We ran WC on YHfInAl (P4mm) (remark: doubtful) and found that its mean Fermi velocity is 3.151 10⁵ m/s.
We ran DFT-PBEsol on Mn2AlGe (I4mm) (+2% uniaxial strain along [110]) and found that its mean Fermi velocity is 1.967 10⁵ m/s, its energy relative to the unstrained cell is 4.070 meV/atom and its uniaxial stress, positive in tension is 4.978 GPa.
When TiSi (P4/mmm) (on the lattice of TiAl) is calculated with DFT (LDA) (remark: doubtful), the mean Fermi velocity is 4.229 10⁵ m/s.
When VPt3 (Pm-3m) (+1% uniaxial strain along [111]) is calculated with DFT-PBEsol (remark: doubtful), the mean Fermi velocity is 2.482 10⁵ m/s.
We ran optB88-vdW on LaBr2 (R3m) (+2.4% biaxial strain in the (0001) plane) and found that its mean Fermi velocity is 0.912 10⁵ m/s, its energy relative to the unstrained cell is 6.032 meV/atom and its mean in-plane stress, positive in tension is 1.193 GPa.
When ScRhCu2 (P4/mmm) is calculated with DFT-HSE06 (remark: doubtful), the mean Fermi velocity is 5.812 10⁵ m/s.
We ran DFT-HSE06 on MgSc2In (Pmmm) (remark: doubtful) and found that its mean Fermi velocity is 4.002 10⁵ m/s.
We ran TASK on CeAu2Cd (Fm-3m) (remark: doubtful) and found that its mean Fermi velocity is 3.591 10⁵ m/s.